Calculated properties

Crystal & Symmetry & Case & Method & Result \\
\hline
Zr$_4$CP$_4$ & I4/mmm & -0.75% biaxial strain in the (001) plane & DFT-PBEsol & strain energy 1.460 meV/atom; avg. in-plane stress (+ = tension) -1.323 GPa \\
monoclinic lithium metazirconate & - & +1% biaxial strain in the (001) plane & rigid-ion Morse (force field) & strain energy 1.259 meV/atom; avg. in-plane stress (+ = tension) 1.944 GPa \\
sodium bismuth disulfide & R$\bar{3}$m & +2.25% biaxial strain in the (0001) plane, other dimensions held & DFT-PBE & strain energy 7.868 meV/atom; avg. in-plane stress (+ = tension) 2.272 GPa \\
YGe$_2$NbO$_8$ & I$\bar{4}$ & -1% uniaxial strain along [100] & SevenNet-l3i5 (machine-learned potential) & strain energy 0.773 meV/atom; axial stress under uniaxial loading (tensile positive) -2.233 GPa \\
Ge$_7$Sn & P3m1 & +2% biaxial strain in the (0001) plane & PET-OMAD-S (machine-learned potential) & strain energy 7.507 meV/atom; avg. in-plane stress (+ = tension) 2.373 GPa \\
GST-124 & R$\bar{3}$m & +1% biaxial strain in the (0001) plane & MACE-MPA-0 (machine-learned potential) & strain energy 0.796 meV/atom; avg. in-plane stress (+ = tension) 0.403 GPa \\
MnCoNi$_2$ & Pmmm & +0.5% uniaxial strain along [001] & MEAM (force field) & strain energy 0.166 meV/atom; axial stress under uniaxial loading (tensile positive) 0.932 GPa \\
Hf$_3$Ti$_5$N$_8$ & P2/m & +2% biaxial strain in the (001) plane & PET-OMat-S (machine-learned potential) & strain energy 11.81 meV/atom; avg. in-plane stress (+ = tension) 8.986 GPa \\